Computed values

When Ti-terminated rock-salt TiN(111), 7 atomic planes thick, sandwiched between CsCl-type RuAl(110) (bottom/middle/top, surface cell ratio 6:10:6, ε_max = 1.6%, in-plane rotation of close-packed rows between adjacent crystals 19° (lower interface), 19° (upper interface)) is calculated with DFT (r2SCAN) (remark: an idealized interface), the net charge per unit area of the bottom RuAl from Bader analysis is -6.3 e/nm², the Bader charge per area on the TiN (positive = electron deficit) is 12.5 e/nm² and the areal net Bader charge of the upper RuAl is -6.3 e/nm². When the CsCl-type RuAl(110) / one sheet of h-BN / CsCl-type RuAl(110) junction (listed bottom to top, matched 5:12:5 in surface cells, largest strain 1.4%, twist angles 5° then 5° between close-packed rows of neighbouring layers, using the sheet's zigzag rows) is calculated with r²SCAN+rVV10 (remark: an idealized interface; a layer is distorted or partly rebuilt), the net charge per unit area of the bottom RuAl from Bader analysis is 1.2 e/nm², the net Bader charge per area of the h-BN is -2.3 e/nm² and the areal net Bader charge of the upper RuAl is 1.1 e/nm². When the CsCl-type RuAl(110) / Si-terminated fluorite NiSi2(111) junction (listed from the bottom up, strained by up to 1.4%, each crystal's close-packed rows turned from the last one's by 9°) is calculated with DFT (r2SCAN) (remark: an idealized interface), the net charge per unit area of the bottom RuAl from Bader analysis is -0.9 e/nm² and the areal net Bader charge of the upper NiSi2 is 0.9 e/nm². We ran DFT (r2SCAN) on the CsCl-type RuAl(110) / 4 atomic planes of bcc W(110) / CsCl-type RuAl(110) junction (bottom-to-top order, commensurate at 2:4:2 surface unit cells, ≤3.9% strain, close-packed directions aligned) (remark: an idealized interface) and found that its net charge per unit area of the bottom RuAl from Bader analysis is 0.4 e/nm², its net Bader charge per unit area of the W is -0.7 e/nm² and its areal net Bader charge of the upper RuAl is 0.4 e/nm².